We ran r²SCAN on Sr₅S₄Se in C2/m and found that its Debye temperature ΘD from the average sound velocity is 323.6 K.
We ran r²SCAN on Ga₄AsSb₃ in P4̄m2 and found that its Debye temperature ΘD from the average sound velocity is 285.0 K.
We ran PBE0-1/3 on SrB₂ZrS₃O₃ in P1 and found that its Debye temperature ΘD from the average sound velocity is 392.4 K.
We ran N12 on Ga₂InAsSb₂ in Imm2 and found that its Debye temperature ΘD from the average sound velocity is 251.2 K.